| Compound | Symmetry | Case | Method | Remark | Result |
|---|---|---|---|---|---|
| cubic Sc2O3 | Ia-3 | Al on Sc's site next to a vacancy of O, charge +2, on the Sc site with 6 O at 2.08 to 2.16 Å, atom: O with 1 Al at 1.92 Å and 3 Sc at 2.07 to 2.27 Å, 1.9 Å from the defect | r²SCAN ΔSCF | such values missed their lab check | O 1s binding energy shift with respect to the pristine bulk 0.73 eV; initial-state O 1s binding-energy shift with respect to the pristine crystal 0.63 eV; screening contribution to the O 1s binding-energy shift with respect to the pristine crystal 0.10 eV |
| SiO2 on 4H-SiC(1-100) | - | O atom (bonded to 3 Si at 1.83 to 1.85 Å; 4.0 Å from the defect's centre; 1.3 Å into the 4H-SiC from the interface) at interstitial C (charge +2; 1.6 Å into the amorphous SiO2 from the interface) in a stack | HSE06 ΔSCF | atoms' shifts narrowly missed their lab check; one small model of the interface; includes a wider rearrangement of the stack; atoms move off their sites; includes this model's interface dipole | O 1s XPS peak shift toward higher binding energy from the average position inside the amorphous SiO$_2$ before the defect is introduced 1.89 eV |
| α-cristobalite SiO2(101) with 4.9 single silanols per nm² | - | O atom (in CH3O3Zn; bonded to C, O and Zn) of the adsorbed product of the step O-ZnMe* + O3 → O-Zn(OOOMe)* (earlier: ZnMe2 binds at O-H and loses Me as CH4), coverage 0.61 per nm² | PBEsol ΔSCF on r²SCAN+rVV10 geometries | not checked against measurements; the product may have lower forms; less sure, as electrons probably drifted into a level that the hole pulls down | O 1s core-level shift with respect to O bound to another O in gaseous O$_3$ -1.90 eV |
| monoclinic ZrO2 | P21/c | Nb on Zr's site next to a vacancy of Zr, charge -3, atom: O with 1 Nb at 1.86 Å and 1 Zr at 2.03 Å, 1.9 Å from the defect | r²SCAN ΔSCF | such values missed their lab check | O 1s XPS chemical shift vs. the equivalent site in the defect-free crystal -0.62 eV; O 1s core-level binding energy shift relative to the average over O sites in the perfect crystal -0.85 eV; initial-state O 1s binding-energy shift with respect to the corresponding site in the pristine crystal -0.36 eV; core-hole screening component of the oxygen 1s XPS chemical shift vs. the same crystallographic site in the defect-free crystal -0.26 eV |
| HfO$_2$/SiO$_2$/Si$_{0.75}$Ge$_{0.25}$(001) (channel strained to Si) | - | O atom (bonded to 2 Si at 1.62 to 1.64 Å with an angle of 132°; 4.2 Å from the defect's centre; 0.9 Å into the amorphous SiO2 from the Si0.75Ge0.25/SiO2 interface at the channel's upper face) at a Si vacancy with added 2 H (charge 0; 2.5 Å into the Si0.75Ge0.25 from the Si0.75Ge0.25/SiO2 interface at the channel's upper face) in a stack | r²SCAN ΔSCF on HSE06 geometries | atoms' shifts narrowly missed their lab check; one small model of the interface; the alloy is an ordered stand-in | O 1s core-level shift relative to the same atom in the defect-free structure -0.01 eV |
| a-InGaZnO (In:Ga:Zn = 3:2:1) | - | O atom (neighbours Zn at 2.09 Å (which has 3 O), In at 2.11 Å (5 O), In at 2.11 Å (5 O), In at 2.33 Å (6 O); 2.56 Å from the defect) at interstitial H (charge -1; as H on metal; nearest metals Zn at 1.6 Å, In at 1.9 Å, In at 2.8 Å, Ga at 3.1 Å and In at 3.4 Å) | r²SCAN ΔSCF | not checked against measurements; a learned potential made the glass; usually not the lowest form at this charge; includes a lasting rearrangement of the glass; without the cell's charged background, about 0.2 eV higher per unit of positive charge | O 1s XPS binding energy shift vs. the mean over O atoms in the defect-free film 0.11 eV |
| a-InGaZnO (In:Ga:Zn = 3:1:2) | - | O atom (neighbours Ga at 1.93 Å (which has 4 O), Zn at 1.98 Å (4 O), In at 2.27 Å (5 O), In at 2.31 Å (6 O); 2.77 Å from the defect) at an O vacancy (charge +2; the missing O was bonded to 2 In, 1 Ga and 1 Zn; nearest metals In at 1.9 Å, Ga at 2.0 Å, In at 2.6 Å, In at 2.9 Å and Zn at 3.2 Å) | LAK ΔSCF on r²SCAN geometries | not checked against measurements; a learned potential made the glass; includes a lasting rearrangement of the glass; without the cell's charged background, about 0.2 eV higher per unit of positive charge | O 1s XPS binding energy shift vs. the mean over O atoms in the defect-free film 0.74 eV |
| amorphous In-Ga-Zn oxide (In:Ga:Zn = 3:1:1) | - | O atom (neighbours Ga at 1.83 Å (which has 4 O), In at 2.09 Å (6 O), In at 2.27 Å (6 O); 2.55 Å from the defect) at an O vacancy with one H 2.1 Å away (charge -1; as H on metal; the missing O was bonded to 1 In and 3 Zn; the metals nearest to the vacant site are Zn at 1.6 Å, Zn at 1.9 Å, In at 2.0 Å, Zn at 2.7 Å and Zn at 3.3 Å) | HSE06 ΔSCF on r²SCAN geometries | not checked against measurements; a learned potential made the glass; it may ionize in a larger cell; metals trap two of the electrons, and in HSE06 such forms are almost never as stable as charge +1; without the cell's charged background, about 0.2 eV higher per unit of positive charge | O 1s XPS binding energy shift vs. the mean over O atoms in the defect-free film -0.29 eV |
| hydroxylated α-Al$_2$O$_3$(0001) (15.3 bridging OH/nm²) | - | O atom (bonded to C and In; accepting an H bond from O; one of 6 alike) of intact adsorbed In(acac)3, surface coverage 0.73 nm⁻² | PBEsol ΔSCF on r²SCAN+rVV10 geometries | not checked against measurements | core-level O 1s binding-energy shift (relative to O bonded to C and In in gaseous In(acac)3) -0.92 eV |
| amorphous InGaZn$_4$O$_7$ capped with amorphous Al$_2$O$_3$ | - | O atom (bonded to 3 Al at 1.73 to 1.82 Å; 3.3 Å from the defect's centre; 4.1 Å into the amorphous Al2O3 from the interface) at an O vacancy with 2 N in place of 2 O beside it (charge +5; spin moment 1 μB; 0.9 Å into the amorphous Al2O3 from the interface) in a stack | HSE06 ΔSCF | atoms' shifts narrowly missed their lab check; one small model of the interface; the mean of any spin-split line; includes a wider rearrangement of the stack; atoms move off their sites | O 1s XPS peak shift toward higher binding energy from the average position inside the amorphous Al$_2$O$_3$ before the defect is introduced 1.67 eV |
| zinc-blende indium phosphide | - | N$_{\mathrm{P}}$–O$_{\mathrm{P}}$, charge +1, atom: O with 3 In at 2.22 to 2.23 Å, part of the defect | r²SCAN ΔSCF | such values missed their lab check; one k-point can split like atoms by about 0.3 eV | O 1s core-level shift with respect to O_P in the +1 charge state -0.42 eV; initial-state term of ΔE$_B$(O 1s) (reference: O on the P site, defect charge +1) -0.57 eV; core-hole screening contribution to the O 1s binding-energy shift with respect to substitutional O_P with charge +1 0.15 eV |
| a-InGaZnO (In:Ga:Zn = 2:3:1) | - | O atom (neighbours Ga at 1.82 Å (which has 4 O), Ga at 1.84 Å (4 O), Zn at 2.09 Å (5 O)), defect-free, melt-quenched sample 5 | LAK ΔSCF on r²SCAN geometries | not checked against measurements; a learned potential made the glass | O 1s XPS binding energy shift vs. the mean over O atoms in the defect-free film 0.12 eV |
| Mo(110)–monoclinic HfO$_2$(010)–Mo(110) junction with O added at an areal density of 5.6 nm⁻² | - | O atom (bonded to 1 Al at 2.06 Å and 3 Hf at 2.08 to 2.23 Å; bonded to the added Al; 4.4 Å into the monoclinic HfO2(010) from the electrode's outer plane) at Al on Hf's site (3.3 Å into the monoclinic HfO2(010) from the electrode's outer plane) in a stack | PBEsol ΔSCF on r²SCAN geometries | atoms' shifts narrowly missed their lab check; one small model of the interface; atoms move off their sites; the shift's zero is unsure by a few tenths of an eV | O 1s core-level shift relative to the mean binding energy 3 to 5.5 Å from the metal in defect-free monoclinic HfO$_2$(010) 0.12 eV; O 1s core-level shift in the initial-state approximation, referenced to the average over sites 3–5.5 Å from the metal in defect-free m-HfO$_2$(010) -0.09 eV; final-state (screening) component of the O 1s binding-energy shift with respect to the mean peak position 3–5.5 Å from the metal in monoclinic HfO$_2$(010) without the defect 0.21 eV |
| amorphous InGaZnO$_4$ capped with amorphous Al$_2$O$_3$ | - | O atom (bonded to 2 Al at 1.69 to 1.82 Å and 1 Ga at 1.84 Å; 3.2 Å from the defect's centre; 0.1 Å into the amorphous Al2O3 from the interface) at an O vacancy with added F (charge +1; 0.7 Å into the amorphous Al2O3 from the interface) in a stack | PBEsol ΔSCF on HSE06 geometries | atoms' shifts narrowly missed their lab check; one small model of the interface; includes a wider rearrangement of the stack | O 1s core-level shift relative to the same atom in the defect-free structure 0.71 eV; contribution of initial-state effects to the oxygen 1s XPS shift compared with the same atom without the defect 0.69 eV; final-state relaxation contribution to the O 1s BE shift vs. the same atom with no defect 0.02 eV |
| aminated (001) surface of monoclinic HfO$_2$ with 3.8 bridging NH$_2$ and 3.8 bridging OH groups per nm² | - | O atom (bonded to C, and to Hf of the surface; accepting an H bond from O) of intact adsorbed hexafluoroacetylacetone (enol), surface coverage 0.95 nm⁻² | HSE06 ΔSCF on r²SCAN+rVV10 geometries | not checked against measurements; the surface is metastable, as it has a lower form; at best metastable, as a reacted form is lower; a bond of the surface opens | O 1s binding energy shift with respect to O bonded to C in Hhfac vapor -3.51 eV |
| amorphous SiO$_2$ capped with amorphous Hf$_{0.5}$Zr$_{0.5}$O$_2$ | - | O atom (bonded to 2 Hf at 2.05 to 2.21 Å and 2 Zr at 2.14 to 2.83 Å; 4.9 Å from the defect's centre; 2.8 Å into the amorphous Hf0.5Zr0.5O2 from the interface) at an O vacancy (charge +2; 5.6 Å into the amorphous Hf0.5Zr0.5O2 from the interface) in a stack | PBEsol ΔSCF on HSE06 geometries | atoms' shifts narrowly missed their lab check; one small model of the interface; includes a wider rearrangement of the stack | O 1s XPS peak shift toward higher binding energy from the average position inside the amorphous Hf$_{0.5}$Zr$_{0.5}$O$_2$ before the defect is introduced 0.08 eV; ΔE$_{init}$(O 1s) relative to the mean binding energy inside defect-free a-Hf$_{0.5}$Zr$_{0.5}$O$_2$ 0.06 eV; O 1s binding energy shift arising from final-state effects, relative to the average line inside the amorphous Hf$_{0.5}$Zr$_{0.5}$O$_2$ in the absence of the defect 0.02 eV |